cubic Ni3GeH [No. 221] | G0W0@r2SCAN | G0W0 electron lifetime at 2 eV 5.8 fs | single-shot GW inelastic MFP of excited electrons at 2 eV 5.1 nm | single-shot GW inelastic MFP of excited electrons at 5 eV 2.3 nm | G0W0 hole lifetime at 2 eV 3.7 fs | inelastic scattering length of holes at 2 eV in the G0W0 approximation 0.5 nm
ZnGeAsP [I212121] | an optimally tuned hybrid (PBE-based, with a spin-orbit correction) | calculated Eg,dir − Eg,fund (OT hybrid functional) 0.05 eV
AgSn2Se3 [P-3m1], (01-13) surface | r2SCAN+rVV10 (remark: perhaps lowered by a distortion) | surface energy per unit area 0.40 J m-2
cubic ordered In0.25Ga0.75Sb [No. 215] | Meep, on r2SCAN+rVV10 with the gap of HSE06 | wire-grid extinction ratio (ER) at λ = 365 nm 37.9 dB | transmittance of the wire-grid polariser at a wavelength of 365 nm 59 %
RbNi4As3 [P4/mmm] | GGA-PBEsol | bulk modulus 62 GPa
tetragonal TaY4N5 [No. 79] | r²SCAN | shear modulus of elasticity 130 GPa | Young modulus 309 GPa
rhombohedral MoAl6O12 [No. 148] | r²SCAN | volume 9.0 Å³/atom
monoclinic Pb2P3O10 [No. 8] | r²SCAN | D_calc 5.55 g/cm³ | signed distance to the hull of all other phases (positive above) 64 meV atom⁻¹ | cohesive energy 4.98 eV/atom | N(EF) 0.32 per eV per atom
monoclinic Mn4BiCa3O12 [No. 6] | r²SCAN | D_calc 5.76 g/cm³ | signed distance to the hull of all other phases (positive above) 13 meV atom⁻¹ | cohesive energy 5.17 eV/atom | N(EF) 0.12 per eV per atom
orthorhombic InPrRa2Te5 [No. 36], carriers: both | HSE | larger of the average electron and hole effective masses in HSE06 0.66 m_0
As8Se3 [R-3m] | r2SCAN+D4, with independent particles | k_film(248 nm) 2.87 | index of refraction of the film at 248 nm 1.36
TbBiSe3 [R3m] | DD-r2SCANH (remark: 4f levels left out) | calculated band gap 1.90 eV